We ran r²SCAN on Fe2RhPd5 (Pbam) and found that its avg. Bader charge (Fe) is 0.82 e, its avg. Bader charge (Rh) is -0.23 e and its avg. Bader charge (Pd) is -0.28 e.
We ran r²SCAN on LiGa(CO3)2 (R-3) and found that its avg. Bader charge (Li) is 0.92 e, its avg. Bader charge (Ga) is 2.09 e, its avg. Bader charge (C) is 2.40 e and its avg. Bader charge (O) is -1.30 e.
We ran r²SCAN+rVV10 on Rb2Na3InI6 (C2/m) and found that its avg. Bader charge (Rb) is 0.81 e, its avg. Bader charge (Na) is 0.87 e, its avg. Bader charge (In) is 0.63 e and its avg. Bader charge (I) is -0.81 e.
We ran r²SCAN+rVV10 on Pb4SBr6 (Cm) and found that its avg. Bader charge (Pb) is 1.18 e, its avg. Bader charge (S) is -0.98 e and its avg. Bader charge (Br) is -0.62 e.
When Ba3In3Al (C2/m) is calculated with r²SCAN, the avg. Bader charge (Ba) is 1.15 e, the avg. Bader charge (In) is -1.10 e and the avg. Bader charge (Al) is -0.14 e.
When Sc2IrIn8 (P4/mmm) is calculated with r²SCAN, the avg. Bader charge (Sc) is 1.39 e, the avg. Bader charge (Ir) is -1.36 e and the avg. Bader charge (In) is -0.18 e.
We ran r²SCAN+rVV10 on C16H24Cl4N2Pd (C2) and found that its avg. Bader charge (N) is -1.11 e, its avg. Bader charge (H) is 0.16 e, its avg. Bader charge (Pd) is 0.64 e, its avg. Bader charge (C) is 0.01 e and its avg. Bader charge (Cl) is -0.56 e.
We ran r²SCAN+rVV10 on Tl2LaP2S7 (C2/m) and found that its avg. Bader charge (Tl) is 0.70 e, its avg. Bader charge (La) is 1.96 e, its avg. Bader charge (P) is 1.53 e and its avg. Bader charge (S) is -0.92 e.
When Zr2Pt3Zn (P4mm) is calculated with r²SCAN, the avg. Bader charge (Zr) is 1.83 e, the avg. Bader charge (Pt) is -1.24 e and the avg. Bader charge (Zn) is 0.06 e.
We ran r²SCAN on TaRhPt2 (I4/mmm) and found that its avg. Bader charge (Ta) is 1.76 e, its avg. Bader charge (Rh) is -0.34 e and its avg. Bader charge (Pt) is -0.71 e.
When Sc2ZrNi4Ge2Si2 (Immm) is calculated with r²SCAN, the avg. Bader charge (Sc) is 1.57 e, the avg. Bader charge (Zr) is 1.56 e, the avg. Bader charge (Ni) is -0.53 e, the avg. Bader charge (Ge) is -1.11 e and the avg. Bader charge (Si) is -0.19 e.
When BaRh4As2 (P4_2/mnm) is calculated with r²SCAN, the avg. Bader charge (Ba) is 1.21 e, the avg. Bader charge (Rh) is -0.18 e and the avg. Bader charge (As) is -0.24 e.